Task: estimate the SCAN+rVV10 result for In2P2S2TeSe5 (P1) (remark: doubtful: it includes the strain energy of another functional's geometry).
Answer: mixing energy relative to InPSSe₃ and InPSTe₃ in the P1 structure 7.185 meV/atom